DFT results

## InGaZnO₄ in a low-density amorphous state at 5.53 g/cm³, Zn atom (with a share of the trapped electrons; neighbours O at 2.01, 2.01 and 2.06 Å; nearest metal Ga at 2.51 Å; 1.76 Å from the defect) at an O vacancy (charge 0; the missing O was bonded to 1 In, 2 Ga and 1 Zn; nearest metals Ga at 1.7 Å, Zn at 1.8 Å, In at 2.4 Å, Ga at 2.5 Å and Ga at 3.4 Å)
DFT (r2SCAN) results
remark: a learned potential made the glass
change in atomic-sphere s occupancy Δn_s (same atom, with the defect minus without): 0.06